Simulation summary

perovskite BaZrO3 supercell of 8 formula units with 1 Zr replaced by Y and another 1 by Ta, lowest-energy arrangement found, stress-free relaxation, SG P4/m, pseudocubic axes chosen so a ≤ b ≤ c, single domain at 0 K with strain fixed | DFT (LDA) (remark: not checked against measurements) | effective dielectric constant along the b axis over a ±1 MV/cm field range: 58.1 | induced polarisation along the b axis at 1 MV/cm: 5.05 μC/cm² | b-axis energy storage density (ESD) at 1 MV/cm: 2.50 J/cm³
polar orthorhombic (Pca21) ZrO2 with Ho on 6.25% of the cation sites and compensating vacancies on 1.56% of the O sites, stress-free, one quasi-random Zr30Ho2O63 cell, uniform polarization reversal with the polar and spacer layers swapping roles | DFT-PBEsol (remark: not checked against measurements) | ΔE_sw (switching barrier): 32.6 meV per formula unit | ΔE between final and initial polarization states, E_final − E_initial, with dopants kept on their original sites: 16.0 meV per formula unit | spontaneous polarisation along c, taken as half the switched charge: 48.3 μC/cm²